Simulation summary

transfer of one iodine atom from AlI<sub>3</sub>* to the surface, leaving AlI<sub>2</sub>*, on CoAl(110) (Al/Co-terminated, 6.6 preadsorbed CO/nm²), 0.91 nm² cell | optB88-vdW//rev-vdW-DF2 (remark: the same calculation in rev-vdW-DF2 missed its lab check on clean surfaces' barriers; the saddle has no imaginary mode on a rigid slab; the layer rearranges into a higher form than its reference, and a lower one may exist; it binds differently on the clean surface) | ΔE<sub>TS</sub> relative to the clean surface (gas-phase reference for both) 2.40 eV
reaction Ni(iPr-amd)2* → Ni(iPr-amd)* + iPr-amd* on Al/Ni-terminated NiAl(110) precovered with 4.9 C2H5 per nm², 1.64 nm² cell, iPr-amd: N,N'-diisopropylacetamidinate | RPBE//rev-vdW-DF2 (remark: the barrier may be too high, as the path starts above the reactants' lowest state; the clean surface was searched harder than the layer; it binds differently on the clean surface) | ΔE<sub>TS</sub> relative to the clean surface (gas-phase reference for both) 3.44 eV